Computed values

r2SCAN+rVV10 predicts that Bi6 S12 Sb1 Y1 in P2_1/m has a mean surface energy of the equilibrium shape of 0.44 J/m², a share of the equilibrium shape on its main form of face of 29 %, a flatness of the equilibrium shape of 1.21, an elongation of the equilibrium shape of 1.54, a sphericity of the equilibrium shape of 0.88 and a formation energy of a 5 nm particle of -0.577 eV per atom. r2SCAN meta-GGA predicts that Ba5 Hf4 N10 Ta1 in P4/n has a density of 8.08 g/cm³, an energy above competing phases of 32 meV/atom, a cohesive energy of 6.08 eV/atom and a states at Fermi level of 0.19 per eV per atom. r2SCAN meta-GGA gives Lu2Bi2Hf3O12 in P-1 a calculated band gap of 3.53 eV. r2SCAN+rVV10 gives In2 Se3 in Cc a formation energy of -0.67 eV/atom. When In2 Se3 (SOL-A) is measured, the formation enthalpy is -78 kcal/mol (298 K).